Calculated properties

| crystal | case | theory | remark | result |
|---|---|---|---|---|
| protonolysis reaction Ni(CH2CHCH2)2(g) + HBr(g) → Ni(CH2CHCH2)Br(g) + CH3CHCH2(g) | - | CCSD(T)//ωB97X-D3(BJ) | the same calculation in ωB97M-V missed its lab check on activation energies; a large T1 diagnostic; its basis overbinds saddles with such heavy atoms, so the barrier is probably too low | enthalpy of activation at 298 K (singlet pathway, from separated reactants) 12.6 kJ/mol |
| Ge (Fd-3m) with O on 0.781% of the Ge sites (3.4×10²⁰ cm⁻³) | periodic array of neutral dopants, at the undoped r2SCAN lattice, site symmetry mm2 | DFT-r2SCAN | not checked against measurements; another form is close in energy, and other methods may prefer it | mean NN distance dNN of O 2.399 Å; minimum nearest-neighbour distance of O 1.854 Å; maximum O–ligand bond length 2.944 Å; O off-centering distance 0.97 Å; mean undoped-host bond length at the substitution site 2.458 Å; computed lattice-strain component of ΔEg upon doping 0.014 eV |